Relaxed structures from a DFT study of these cases:
- HfCl4 adsorbed on a full inhibitor layer of (dimethylamino)trimethylsilane (bound by SiMe3(NMe2) + H* → SiC3H9* + C2H7N; 3.1 per nm²) on hydroxylated monoclinic HfO2(-111), with 2.3 terminal OH and 2.3 bridging OH per nm²
- the reaction O-[C3H9Si]* + HfCl4 → O-HfCl3* + [C3H9Si]Cl at a full inhibitor layer of (dimethylamino)trimethylsilane (bound by SiMe3(NMe2) + H* → SiC3H9* + C2H7N; 3.1 per nm²) on hydroxylated monoclinic HfO2(-111), with 2.3 terminal OH and 2.3 bridging OH per nm²
- the reaction O-H* + HfCl4 → O-HfCl3* + HCl at a full inhibitor layer of (dimethylamino)trimethylsilane (bound by SiMe3(NMe2) + H* → SiC3H9* + C2H7N; 3.1 per nm²) on hydroxylated monoclinic HfO2(-111), with 2.3 terminal OH and 2.3 bridging OH per nm²
- HfCl4 adsorbed on a full inhibitor layer of (dimethylamino)trimethylsilane (bound by SiMe3(NMe2) + H* → SiC3H9* + C2H7N; 3.1 per nm²), less one molecule per cell, on hydroxylated monoclinic HfO2(-111), with 2.3 terminal OH and 2.3 bridging OH per nm²
- the reaction O-H* + HfCl4 → O-HfCl3* + HCl at a full inhibitor layer of (dimethylamino)trimethylsilane (bound by SiMe3(NMe2) + H* → SiC3H9* + C2H7N; 3.1 per nm²), less one molecule per cell, on hydroxylated monoclinic HfO2(-111), with 2.3 terminal OH and 2.3 bridging OH per nm²
- the reaction O-[C3H9Si]* + HfCl4 → O-HfCl3* + [C3H9Si]Cl at a full inhibitor layer of (dimethylamino)trimethylsilane (bound by SiMe3(NMe2) + H* → SiC3H9* + C2H7N; 3.1 per nm²), less one molecule per cell, on hydroxylated monoclinic HfO2(-111), with 2.3 terminal OH and 2.3 bridging OH per nm²

They can include metastable forms and reference structures, such as a clean host or a free molecule. Learned potentials proposed many of the starting structures, and made any amorphous part.

A slab (C12Cl4H44Hf37O78Si4), relaxed in r2SCAN+rVV10 with the first 45 atoms held:
179
Lattice="11.8704 0 0 -4.9449 11.0328 0 0 0 32.5" pbc="T T F"
H 5.751 0.775 6.004
H 0.148 4.439 6
H 6.411 8.122 6.001
O 6.536 0.742 6.556
O 0.933 4.409 6.553
O 7.196 8.091 6.554
H 7.313 2.317 6.789
H 1.708 5.995 6.787
H -3.897 9.674 6.787
O 7.827 3.063 7.194
O 2.221 6.74 7.193
O -3.384 10.418 7.194
O 10.59 0.437 7.717
O 4.985 4.115 7.717
O -0.62 7.793 7.717
O 4.18 0.523 7.891
O -1.425 4.201 7.891
O 4.84 7.878 7.891
O 1.743 1.992 8.309
Hf 9.5 2.307 8.263
O 8.008 5.67 8.308
Hf 3.895 5.984 8.263
O 2.403 9.348 8.307
Hf -1.71 9.662 8.263
Hf 6.26 0.164 8.485
O 8.253 0.694 8.528
Hf 3.756 2.563 8.468
Hf 0.655 3.841 8.484
O 2.648 4.372 8.528
Hf -1.849 6.241 8.467
Hf 6.92 7.519 8.484
O -2.957 8.05 8.527
Hf 4.416 9.918 8.467
Hf 0.508 0.409 8.787
Hf 6.774 4.087 8.787
Hf 1.168 7.764 8.787
O 5.817 2.115 9.188
O 0.213 5.793 9.187
O 6.478 9.47 9.187
O -0.555 2.245 9.378
O 5.71 5.923 9.378
O 0.105 9.6 9.378
O 8.502 3.201 9.729
O 2.897 6.879 9.728
O -2.708 10.556 9.728
O 3.706 2.781 10.431
O -1.907 6.466 10.44
O 4.369 10.138 10.432
O 6.617 0.15 10.785
O 1.011 3.832 10.786
O 7.285 7.505 10.789
O 0.204 0.296 10.944
O 6.474 3.982 10.942
O 0.862 7.657 10.939
Hf 5.492 1.974 11.293
Hf -0.124 5.663 11.297
Hf 6.163 9.329 11.293
Hf -0.265 2.282 11.542
Hf 6.004 5.965 11.54
O 4.22 0.411 11.594
O -1.387 4.091 11.588
O 4.882 7.767 11.572
Hf 0.389 9.639 11.551
O 9.636 1.675 11.701
O 4.033 5.361 11.7
Hf 2.908 7.175 11.742
O -1.581 9.032 11.695
Hf 8.513 3.493 11.751
Hf -2.7 10.835 11.756
Hf 8.362 0.116 11.985
Hf 2.756 3.804 11.981
Hf -2.855 7.481 12.026
O 1.785 1.791 12.336
O 2.432 9.153 12.336
O 8.041 5.473 12.362
O 7.237 1.95 12.502
O 1.63 5.638 12.502
O -3.976 9.303 12.52
O 4.54 2.979 12.843
O -1.073 6.661 12.866
O 5.191 10.289 12.859
O -0.246 2.605 13.558
O 6.048 6.338 13.564
O 0.402 9.944 13.579
O 8.818 3.525 13.916
O 3.226 7.215 13.898
O -2.372 10.879 13.937
O 2.421 3.673 14.08
O 3.085 11.023 14.088
O -3.182 7.357 14.153
Hf 1.499 1.694 14.462
Hf 7.75 5.361 14.5
Hf 2.149 9.041 14.47
O 5.617 1.386 14.802
Hf 7.611 1.932 14.808
Hf 4.504 3.216 14.796
O 0.006 5.07 14.8
Hf 2.013 5.628 14.793
Hf -1.104 6.885 14.835
Hf 5.174 10.57 14.808
O 0.234 0.14 14.856
O 6.516 3.766 14.926
O 0.921 7.461 14.941
Hf -3.574 9.338 14.913
Hf -1.251 3.47 15.038
Hf 5.014 7.165 15.027
O 6.324 8.76 14.962
Hf -0.584 10.826 15.077
O 9.712 1.547 15.329
O 4.091 5.248 15.292
O -1.473 8.893 15.355
O 3.92 9.011 15.533
O 3.266 1.687 15.551
O -2.359 5.31 15.562
O 0.478 2.709 16.08
O 6.625 6.219 16.125
O 1.15 10.036 16.101
H 1.002 3.415 16.499
H 1.644 10.759 16.529
O 7.433 1.586 16.79
O 1.843 5.324 16.775
O -3.583 9.577 16.892
H -0.48 7.51 17.306
H 9.47 3.673 17.444
H 3.842 0.552 17.5
H -1.212 5.868 17.459
H 4.99 10.708 17.646
H 10.655 2.353 17.703
H 5.601 3.695 17.717
H 4.191 4.786 17.7
H 4.654 7.955 17.66
Si 6.337 6.057 17.759
H -0.597 9.875 17.791
H 0.91 1.414 17.925
C -0.514 6.583 17.898
H 2.331 8.095 17.945
H 6.304 8.484 17.952
Si 8.352 1.55 18.144
C 9.744 2.818 18.08
C 5.187 4.628 18.119
C -1.226 10.697 18.138
Si 1.212 5.909 18.159
C 5.577 7.704 18.194
H 3.443 10.088 18.233
H 8.672 6.528 18.342
Si -3.035 10.211 18.295
C 4.174 10.89 18.354
H 8.297 4.825 18.627
C 7.911 5.839 18.704
C 0.945 0.704 18.753
C 2.182 7.385 18.766
H -0.937 6.875 18.864
H -0.082 0.458 19.028
H 9.975 3.243 19.061
H 0.592 3.686 19.053
H -0.831 11.004 19.113
H 5.088 4.491 19.201
H 3.154 7.129 19.183
H 5.329 7.777 19.257
C 1.185 4.53 19.414
H 4.612 10.782 19.351
H 1.597 7.92 19.522
H 1.408 1.202 19.61
C 7.275 1.894 19.631
H 6.882 2.912 19.621
H 2.197 4.163 19.603
H 6.423 1.21 19.665
H -2.478 8.181 19.661
C -3.148 9.036 19.745
H 7.741 6.048 19.763
H 7.71 8.658 19.899
H 0.758 4.849 20.368
H 7.843 1.766 20.556
H -2.863 9.587 20.646
Cl 2.904 9.806 21.664
Cl 3.598 6.074 21.907
Cl -0.006 7.384 21.92
Hf 2.186 7.793 22.517
Cl 2.252 7.953 24.807

A slab (C12Cl4H44Hf37O78Si4), relaxed in r2SCAN+rVV10 with the first 45 atoms held:
179
Lattice="11.8704 0 0 -4.9449 11.0328 0 0 0 32.5" pbc="T T F"
H 5.751 0.775 6.004
H 0.148 4.439 6
H 6.411 8.122 6.001
O 6.536 0.742 6.556
O 0.933 4.409 6.553
O 7.196 8.091 6.554
H 7.313 2.317 6.789
H 1.708 5.995 6.787
H -3.897 9.674 6.787
O 7.827 3.063 7.194
O 2.221 6.74 7.193
O -3.384 10.418 7.194
O 10.59 0.437 7.717
O 4.985 4.115 7.717
O -0.62 7.793 7.717
O 4.18 0.523 7.891
O -1.425 4.201 7.891
O 4.84 7.878 7.891
O 1.743 1.992 8.309
Hf 9.5 2.307 8.263
O 8.008 5.67 8.308
Hf 3.895 5.984 8.263
O 2.403 9.348 8.307
Hf -1.71 9.662 8.263
Hf 6.26 0.164 8.485
O 8.253 0.694 8.528
Hf 3.756 2.563 8.468
Hf 0.655 3.841 8.484
O 2.648 4.372 8.528
Hf -1.849 6.241 8.467
Hf 6.92 7.519 8.484
O -2.957 8.05 8.527
Hf 4.416 9.918 8.467
Hf 0.508 0.409 8.787
Hf 6.774 4.087 8.787
Hf 1.168 7.764 8.787
O 5.817 2.115 9.188
O 0.213 5.793 9.187
O 6.478 9.47 9.187
O -0.555 2.245 9.378
O 5.71 5.923 9.378
O 0.105 9.6 9.378
O 8.502 3.201 9.729
O 2.897 6.879 9.728
O -2.708 10.556 9.728
O 3.705 2.785 10.432
O -1.904 6.47 10.439
O 4.37 10.139 10.432
O 6.618 0.151 10.785
O 1.012 3.832 10.786
O 7.285 7.506 10.789
O 0.205 0.298 10.945
O 6.473 3.982 10.942
O 0.861 7.656 10.941
Hf 5.49 1.975 11.292
Hf -0.122 5.663 11.297
Hf 6.163 9.329 11.295
Hf -0.264 2.284 11.542
Hf 6.002 5.966 11.54
Hf 0.39 9.64 11.55
O 4.218 0.412 11.588
O -1.388 4.09 11.578
O 4.88 7.767 11.57
O 9.638 1.675 11.705
Hf 8.513 3.494 11.749
O 4.031 5.36 11.7
Hf 2.906 7.172 11.744
O -1.579 9.03 11.702
Hf -2.7 10.835 11.756
Hf 8.365 0.115 11.983
Hf 2.753 3.806 11.989
Hf -2.855 7.48 12.027
O 1.786 1.792 12.338
O 2.433 9.153 12.333
O 8.042 5.475 12.354
O 7.237 1.95 12.502
O 1.627 5.635 12.507
O -3.976 9.303 12.52
O 4.537 2.979 12.846
O -1.079 6.64 12.873
O 5.192 10.289 12.862
O -0.236 2.628 13.557
O 6.048 6.337 13.563
O 0.403 9.957 13.574
O 8.824 3.529 13.907
O 3.231 7.209 13.9
O -2.374 10.883 13.937
O 2.421 3.679 14.095
O 3.088 11.024 14.085
O -3.182 7.359 14.154
Hf 1.503 1.695 14.461
Hf 7.754 5.361 14.491
Hf 2.148 9.045 14.464
O 0.232 0.144 14.849
O 5.617 1.387 14.802
Hf 7.612 1.93 14.795
Hf 4.507 3.215 14.8
Hf 2.021 5.643 14.816
Hf -1.104 6.89 14.84
Hf 5.172 10.57 14.813
O 6.524 3.76 14.923
O 0.023 5.077 14.865
O 0.912 7.474 14.897
Hf -3.577 9.341 14.915
Hf -1.253 3.476 15.037
Hf 5.017 7.163 15.033
O 6.324 8.76 14.963
Hf -0.583 10.827 15.075
O 9.714 1.56 15.322
O 4.104 5.24 15.293
O -1.479 8.898 15.355
O 3.92 9.006 15.519
O 3.265 1.686 15.557
O -2.359 5.308 15.56
O 0.466 2.689 16.09
O 6.642 6.208 16.112
O 1.147 10.034 16.098
H 0.993 3.364 16.543
H 1.64 10.772 16.508
O 7.439 1.51 16.77
O 1.919 5.512 16.819
O -3.604 9.582 16.895
H -0.363 7.633 17.24
H -1.184 6.026 17.382
H 3.833 0.527 17.52
H 9.351 3.672 17.452
H 5.314 10.875 17.484
H 5.796 3.57 17.604
H 4.443 7.663 17.642
H 10.637 2.455 17.719
H 4.304 4.562 17.656
Si 6.337 5.985 17.733
C -0.486 6.726 17.849
H -0.626 9.847 17.805
H 3.793 10.009 17.798
H 0.805 1.387 17.878
H 6.034 8.407 17.859
Si 8.42 1.436 18.08
C 9.68 2.835 18.083
C 5.318 4.451 18.05
C 5.413 7.552 18.144
C 4.413 10.849 18.113
Si 1.19 5.971 18.201
C -1.246 10.673 18.157
H 8.618 6.649 18.332
Si -3.066 10.221 18.298
H 2.351 8.171 18.492
C 0.959 0.747 18.747
H 8.37 4.934 18.679
C 7.906 5.917 18.71
H -0.963 7.057 18.775
H 0.455 3.683 18.887
H 9.856 3.255 19.076
H 5.245 4.262 19.125
C 2.137 7.299 19.116
H 4.773 10.624 19.12
H -0.851 10.974 19.132
H -0.016 0.53 19.187
H 5.19 7.641 19.209
C 1.032 4.496 19.332
H 1.533 1.312 19.487
H 3.083 6.916 19.504
C 7.363 1.519 19.616
H 2.023 4.1 19.574
H 6.671 0.673 19.651
H 6.77 2.434 19.65
H 7.701 6.153 19.758
H -2.58 8.223 19.76
H 7.593 8.696 19.848
C -3.257 9.076 19.764
H 1.524 7.642 19.955
H 0.545 4.77 20.272
H 7.977 1.483 20.52
H -3.05 9.657 20.669
Cl 4.938 5.856 21.613
Cl 3.75 9.466 21.626
Hf 3.588 7.412 22.654
Cl 1.406 6.681 22.778
Cl 4.358 7.645 24.805

A slab (C12Cl4H44Hf37O78Si4), relaxed in r2SCAN+rVV10 with the first 45 atoms held:
179
Lattice="11.8704 0 0 -4.9449 11.0328 0 0 0 32.5" pbc="T T F"
H 5.751 0.775 6.004
H 0.148 4.439 6
H 6.411 8.122 6.001
O 6.536 0.742 6.556
O 0.933 4.409 6.553
O 7.196 8.091 6.554
H 7.313 2.317 6.789
H 1.708 5.995 6.787
H -3.897 9.674 6.787
O 7.827 3.063 7.194
O 2.221 6.74 7.193
O -3.384 10.418 7.194
O 10.59 0.437 7.717
O 4.985 4.115 7.717
O -0.62 7.793 7.717
O 4.18 0.523 7.891
O -1.425 4.201 7.891
O 4.84 7.878 7.891
O 1.743 1.992 8.309
Hf 9.5 2.307 8.263
O 8.008 5.67 8.308
Hf 3.895 5.984 8.263
O 2.403 9.348 8.307
Hf -1.71 9.662 8.263
Hf 6.26 0.164 8.485
O 8.253 0.694 8.528
Hf 3.756 2.563 8.468
Hf 0.655 3.841 8.484
O 2.648 4.372 8.528
Hf -1.849 6.241 8.467
Hf 6.92 7.519 8.484
O -2.957 8.05 8.527
Hf 4.416 9.918 8.467
Hf 0.508 0.409 8.787
Hf 6.774 4.087 8.787
Hf 1.168 7.764 8.787
O 5.817 2.115 9.188
O 0.213 5.793 9.187
O 6.478 9.47 9.187
O -0.555 2.245 9.378
O 5.71 5.923 9.378
O 0.105 9.6 9.378
O 8.502 3.201 9.729
O 2.897 6.879 9.728
O -2.708 10.556 9.728
O 3.704 2.783 10.431
O -1.905 6.468 10.439
O 4.369 10.138 10.431
O 6.617 0.151 10.785
O 1.012 3.832 10.786
O 7.285 7.505 10.789
O 0.205 0.297 10.945
O 6.474 3.982 10.942
O 0.862 7.657 10.94
Hf 5.491 1.975 11.292
Hf -0.122 5.663 11.297
Hf 6.164 9.329 11.293
Hf -0.264 2.283 11.543
Hf 6.004 5.965 11.54
O 4.22 0.412 11.593
O -1.386 4.091 11.585
O 4.882 7.767 11.572
Hf 0.39 9.639 11.55
O 9.637 1.675 11.704
Hf 8.514 3.494 11.749
O 4.032 5.361 11.701
Hf 2.908 7.173 11.743
O -1.58 9.031 11.699
Hf -2.7 10.835 11.756
Hf 8.363 0.116 11.984
Hf 2.754 3.805 11.986
Hf -2.855 7.48 12.026
O 1.785 1.791 12.338
O 2.433 9.153 12.334
O 8.043 5.474 12.357
O 7.238 1.951 12.501
O 1.629 5.636 12.504
O -3.975 9.302 12.518
O 4.539 2.98 12.843
O -1.075 6.651 12.87
O 5.193 10.291 12.859
O -0.242 2.614 13.559
O 6.049 6.335 13.562
O 0.403 9.948 13.576
O 8.822 3.528 13.911
O 3.228 7.212 13.899
O -2.374 10.881 13.937
O 2.42 3.675 14.087
O 3.087 11.024 14.084
O -3.181 7.357 14.153
Hf 1.501 1.694 14.462
Hf 7.754 5.361 14.496
Hf 2.149 9.043 14.468
O 5.616 1.386 14.793
Hf 7.61 1.932 14.799
Hf 4.506 3.215 14.797
O 0.014 5.073 14.831
Hf 2.017 5.633 14.807
Hf -1.103 6.888 14.838
Hf 5.173 10.57 14.809
O 0.234 0.142 14.857
O 6.52 3.762 14.921
O 0.92 7.466 14.924
Hf -3.576 9.337 14.912
Hf -1.252 3.472 15.039
Hf 5.017 7.164 15.028
O 6.323 8.76 14.955
Hf -0.584 10.827 15.074
O 9.711 1.553 15.327
O 4.099 5.245 15.288
O -1.475 8.895 15.354
O 3.921 9.01 15.524
O 3.267 1.687 15.554
O -2.357 5.31 15.565
O 0.472 2.7 16.087
O 6.634 6.21 16.116
O 1.147 10.038 16.1
H 1.001 3.394 16.516
H 1.64 10.775 16.512
O 7.426 1.551 16.776
O 1.883 5.394 16.799
O -3.602 9.557 16.891
H -0.327 7.587 17.272
H -1.176 5.996 17.405
H 3.809 0.536 17.512
H 9.418 3.666 17.469
H 5.682 3.624 17.633
H 4.549 7.812 17.636
H 5.136 10.773 17.569
H 10.637 2.378 17.716
H 4.229 4.668 17.659
Si 6.329 6.009 17.742
H -0.623 9.862 17.803
H 0.84 1.375 17.9
C -0.46 6.678 17.875
H 6.18 8.438 17.88
H 3.582 10.031 17.981
Si 8.369 1.486 18.112
C 9.709 2.809 18.092
C 5.233 4.528 18.066
Si 1.205 5.884 18.198
C 5.498 7.629 18.157
C -1.255 10.681 18.151
C 4.262 10.849 18.228
H 8.666 6.504 18.325
Si -3.066 10.194 18.297
H 2.406 8.06 18.41
C 0.922 0.694 18.749
H 8.275 4.818 18.688
C 7.896 5.837 18.712
H -0.919 7.007 18.81
H 0.451 3.614 18.911
H -0.088 0.453 19.086
H 9.917 3.217 19.085
H 5.146 4.351 19.142
C 2.213 7.2 19.058
H -0.867 10.99 19.127
H 5.264 7.725 19.219
H 4.639 10.667 19.238
C 1.043 4.422 19.344
H 3.173 6.813 19.409
H 6.487 0.957 19.628
H 1.423 1.225 19.563
C 7.291 1.698 19.624
H 2.032 4.014 19.576
H 6.83 2.687 19.66
H -2.549 8.166 19.695
C -3.217 9.026 19.75
H 7.715 6.098 19.758
H 1.644 7.567 19.918
H 7.634 8.653 19.87
H 0.572 4.708 20.288
H 7.873 1.566 20.54
H -2.962 9.584 20.656
Cl 5.068 5.979 21.659
Cl 3.582 9.475 21.675
Cl 1.457 6.497 22.732
Hf 3.573 7.407 22.686
Cl 4.258 7.688 24.86

A slab (C12H44Hf36O78Si4), relaxed in r2SCAN+rVV10 with the first 45 atoms held:
174
Lattice="11.8704 0 0 -4.9449 11.0328 0 0 0 27.5" pbc="T T F"
H 5.751 0.775 6.004
H 0.148 4.439 6
H 6.411 8.122 6.001
O 6.536 0.742 6.556
O 0.933 4.409 6.553
O 7.196 8.091 6.554
H 7.313 2.317 6.789
H 1.708 5.995 6.787
H -3.897 9.674 6.787
O 7.827 3.063 7.194
O 2.221 6.74 7.193
O -3.384 10.418 7.194
O 10.59 0.437 7.717
O 4.985 4.115 7.717
O -0.62 7.793 7.717
O 4.18 0.523 7.891
O -1.425 4.201 7.891
O 4.84 7.878 7.891
O 1.743 1.992 8.309
Hf 9.5 2.307 8.263
O 8.008 5.67 8.308
Hf 3.895 5.984 8.263
O 2.403 9.348 8.307
Hf -1.71 9.662 8.263
Hf 6.26 0.164 8.485
O 8.253 0.694 8.528
Hf 3.756 2.563 8.468
Hf 0.655 3.841 8.484
O 2.648 4.372 8.528
Hf -1.849 6.241 8.467
Hf 6.92 7.519 8.484
O -2.957 8.05 8.527
Hf 4.416 9.918 8.467
Hf 0.508 0.409 8.787
Hf 6.774 4.087 8.787
Hf 1.168 7.764 8.787
O 5.817 2.115 9.188
O 0.213 5.793 9.187
O 6.478 9.47 9.187
O -0.555 2.245 9.378
O 5.71 5.923 9.378
O 0.105 9.6 9.378
O 8.502 3.201 9.728
O 2.897 6.879 9.728
O -2.708 10.556 9.728
O 3.704 2.781 10.431
O -1.906 6.466 10.439
O 4.368 10.137 10.432
O 6.617 0.151 10.785
O 1.011 3.832 10.786
O 7.286 7.504 10.789
O 0.205 0.297 10.944
O 6.474 3.982 10.941
O 0.862 7.657 10.94
Hf 5.491 1.975 11.292
Hf -0.122 5.663 11.298
Hf 6.163 9.328 11.293
Hf -0.264 2.282 11.542
Hf 6.004 5.964 11.54
O 4.219 0.412 11.595
O -1.386 4.09 11.588
O 4.882 7.767 11.576
Hf 0.39 9.638 11.55
O 9.636 1.675 11.7
Hf 8.514 3.493 11.75
O 4.032 5.361 11.698
Hf 2.907 7.173 11.743
O -1.58 9.031 11.697
Hf -2.7 10.834 11.756
Hf 8.363 0.116 11.983
Hf 2.754 3.806 11.985
Hf -2.854 7.479 12.026
O 1.784 1.791 12.339
O 2.434 9.153 12.335
O 8.043 5.473 12.359
O 7.237 1.951 12.501
O 1.629 5.637 12.503
O -3.975 9.302 12.518
O 4.54 2.985 12.842
O -1.075 6.652 12.87
O 5.195 10.295 12.858
O -0.246 2.606 13.56
O 6.047 6.33 13.562
O 0.404 9.946 13.575
O 8.82 3.524 13.913
O 3.227 7.213 13.9
O -2.377 10.881 13.938
O 2.419 3.675 14.085
O 3.086 11.023 14.084
O -3.183 7.354 14.153
Hf 1.499 1.693 14.463
Hf 7.753 5.359 14.498
Hf 2.149 9.042 14.469
O 5.614 1.385 14.785
Hf 7.608 1.929 14.804
Hf 4.505 3.216 14.796
O 0.012 5.071 14.822
Hf 2.015 5.631 14.809
Hf -1.104 6.886 14.84
Hf 5.173 10.57 14.807
O 0.235 0.14 14.871
O 6.52 3.761 14.934
O 0.92 7.464 14.925
O 6.321 8.759 14.947
Hf -3.576 9.333 14.913
Hf -1.253 3.47 15.039
Hf 5.015 7.164 15.025
Hf -0.584 10.826 15.071
O 9.707 1.549 15.336
O 4.098 5.244 15.291
O -1.474 8.895 15.349
O 3.922 9.013 15.529
O 3.266 1.689 15.551
O -2.359 5.307 15.569
O 0.468 2.702 16.088
O 6.633 6.223 16.113
O 1.143 10.038 16.099
H 0.996 3.396 16.517
H 1.636 10.775 16.51
O 7.405 1.54 16.778
O 1.874 5.373 16.795
O -3.6 9.525 16.895
H -0.266 7.604 17.26
H -1.161 6.037 17.395
H 3.769 0.567 17.494
H 9.422 3.611 17.475
H 10.604 2.299 17.746
H 5.688 3.663 17.695
H 4.255 4.728 17.687
Si 6.36 6.048 17.747
H 4.588 7.856 17.666
H 4.97 10.663 17.681
H -0.635 9.901 17.79
H 0.766 1.332 17.874
C -0.433 6.704 17.868
H 6.221 8.476 17.91
Si 8.3 1.486 18.146
C 9.686 2.758 18.116
C 5.254 4.583 18.105
H 3.386 10.03 18.128
C -1.277 10.714 18.137
Si 1.209 5.865 18.202
C 5.538 7.666 18.181
H 8.663 6.644 18.313
Si -3.075 10.188 18.293
C 4.11 10.819 18.341
H 2.435 8.005 18.44
H 8.408 4.912 18.544
C 0.857 0.656 18.725
C 7.957 5.894 18.667
H -0.895 7.051 18.795
H 0.37 3.612 18.878
H -0.149 0.375 19.044
H 9.898 3.176 19.103
C 2.261 7.132 19.075
H -0.889 11.028 19.11
H 5.155 4.435 19.185
H 5.306 7.747 19.245
C 0.999 4.386 19.319
H 3.227 6.726 19.376
H 4.477 10.663 19.36
H 1.321 1.207 19.548
H 1.974 3.936 19.528
H 6.326 1.144 19.602
C 7.2 1.801 19.623
H 6.841 2.831 19.655
H 7.797 6.056 19.736
H -2.473 8.213 19.736
C -3.181 9.04 19.766
H 7.689 8.624 19.894
H 1.749 7.48 19.977
H 0.553 4.671 20.277
H 7.742 1.609 20.553
H -2.957 9.632 20.659

A slab (C12H44Hf36O78Si4), relaxed in r2SCAN+rVV10 with the first 45 atoms held:
174
Lattice="11.8704 0 0 -4.9449 11.0328 0 0 0 27.5" pbc="T T F"
H 5.751 0.775 6.004
H 0.148 4.439 6
H 6.411 8.122 6.001
O 6.536 0.742 6.556
O 0.933 4.409 6.553
O 7.196 8.091 6.554
H 7.313 2.317 6.789
H 1.708 5.995 6.787
H -3.897 9.674 6.787
O 7.827 3.063 7.194
O 2.221 6.74 7.193
O -3.384 10.418 7.194
O 10.59 0.437 7.717
O 4.985 4.115 7.717
O -0.62 7.793 7.717
O 4.18 0.523 7.891
O -1.425 4.201 7.891
O 4.84 7.878 7.891
O 1.743 1.992 8.309
Hf 9.5 2.307 8.263
O 8.008 5.67 8.308
Hf 3.895 5.984 8.263
O 2.403 9.348 8.307
Hf -1.71 9.662 8.263
Hf 6.26 0.164 8.485
O 8.253 0.694 8.528
Hf 3.756 2.563 8.468
Hf 0.655 3.841 8.484
O 2.648 4.372 8.528
Hf -1.849 6.241 8.467
Hf 6.92 7.519 8.484
O -2.957 8.05 8.527
Hf 4.416 9.918 8.467
Hf 0.508 0.409 8.787
Hf 6.774 4.087 8.787
Hf 1.168 7.764 8.787
O 5.817 2.115 9.188
O 0.213 5.793 9.187
O 6.478 9.47 9.187
O -0.555 2.245 9.378
O 5.71 5.923 9.378
O 0.105 9.6 9.378
O 8.502 3.201 9.728
O 2.897 6.879 9.728
O -2.708 10.556 9.728
O 3.713 2.81 10.43
O -1.896 6.483 10.436
O 4.38 10.162 10.43
O 6.624 0.155 10.782
O 1.02 3.841 10.782
O 7.292 7.518 10.792
O 6.47 3.986 10.945
O 0.86 7.658 10.946
O 0.204 0.298 10.951
Hf 5.494 1.98 11.289
Hf -0.114 5.658 11.291
Hf 6.158 9.332 11.293
O 4.213 0.413 11.531
Hf -0.262 2.294 11.544
O -1.395 4.088 11.531
Hf 6.001 5.976 11.545
O 4.872 7.765 11.516
Hf 0.39 9.651 11.552
O 9.653 1.671 11.746
O 4.042 5.362 11.739
Hf 2.907 7.177 11.744
O -1.571 9.031 11.735
Hf -2.696 10.853 11.747
Hf 8.513 3.497 11.751
Hf 8.361 0.121 11.991
Hf 2.753 3.808 11.998
Hf -2.849 7.474 12.019
O 1.787 1.811 12.321
O 8.035 5.48 12.344
O 2.428 9.164 12.322
O 7.237 1.953 12.497
O 1.629 5.637 12.515
O -3.969 9.309 12.539
O 4.511 2.924 12.856
O -1.098 6.577 12.876
O 5.145 10.207 12.87
O -0.188 2.752 13.542
O 6.08 6.452 13.56
O 0.44 10.068 13.573
O 8.853 3.548 13.901
O 3.263 7.24 13.888
O -2.31 10.925 13.89
O 8.046 0.02 14.107
O 2.433 3.701 14.117
O -3.172 7.378 14.143
Hf 1.525 1.711 14.448
Hf 2.175 9.069 14.442
Hf 7.77 5.387 14.477
O 0.209 0.167 14.564
Hf 7.631 1.977 14.817
Hf 4.516 3.229 14.804
O 6.511 3.804 14.773
Hf 2.046 5.694 14.819
Hf -1.092 6.899 14.828
O 0.899 7.504 14.751
Hf -3.553 9.401 14.817
Hf 5.186 10.592 14.809
O 5.653 1.416 14.935
Hf -1.233 3.492 15.043
O 0.077 5.102 15.035
Hf 5.036 7.189 15.063
O 6.379 8.812 15.146
Hf -0.587 10.854 15.091
O 9.763 1.567 15.29
O 4.125 5.26 15.274
O -1.479 8.893 15.334
O -2.349 5.321 15.549
O 3.931 9.004 15.522
O 3.272 1.698 15.568
O 0.437 2.575 16.081
O 6.65 6.171 16.127
O 1.133 9.991 16.078
O -3.346 10.239 16.649
H 0.959 3.107 16.691
O 7.639 2.06 16.81
O 2.079 6.003 16.812
H 1.115 9.542 16.927
H -0.677 7.668 17.214
H 5.819 3.36 17.428
H -1.043 5.921 17.428
H 10.472 0.208 17.474
H 4.277 4.311 17.508
H 3.963 10.37 17.474
H 4.163 7.191 17.618
H 4.412 0.359 17.74
H 9.588 3.998 17.673
Si 6.245 5.802 17.697
H -1.024 2.738 17.806
C -0.522 6.783 17.849
C 5.293 4.202 17.895
C 9.505 0.099 17.983
H 5.59 8.197 17.973
Si 8.599 1.748 18.088
H -0.592 9.636 18.093
H 2.073 2.039 18.188
C 9.903 3.101 18.219
Si 1.296 6.448 18.166
C 5.123 7.224 18.151
H 2.458 8.685 18.154
Si -2.899 10.604 18.166
H 8.608 6.228 18.309
C -1.025 10.607 18.333
H 0.451 1.449 18.604
C 1.519 1.27 18.732
C 7.748 5.762 18.793
H -1.028 7.023 18.79
C 1.977 8.044 18.899
H 5.212 3.953 18.959
H 4.782 10.739 18.981
H 0.92 4.173 19.098
H 8.022 4.74 19.053
H -3.221 8.34 19.118
H 10.109 3.423 19.243
H 4.854 7.178 19.209
H 7.197 9.317 19.327
C 1.422 5.084 19.435
H 1.174 8.615 19.375
C -3.581 9.341 19.359
H -0.755 10.836 19.369
H 6.774 0.914 19.522
C 7.54 1.688 19.628
H 2.467 4.83 19.634
H 7.552 6.299 19.724
H 2.731 7.856 19.665
H 1.755 1.388 19.794
H 7.026 2.633 19.815
H 0.962 5.379 20.382
H -3.283 9.567 20.387
H 8.136 1.449 20.512
